Calculated properties

formula, space group, system, functional, ΔE vs. the undeformed cell [meV atom⁻¹], mean biaxial stress (tension positive) [GPa]
In4GaAs3Sb2, Cm, "+1.6% biaxial strain in the (010) plane, other dimensions held", GGA-PBEsol, 5.451, 1.831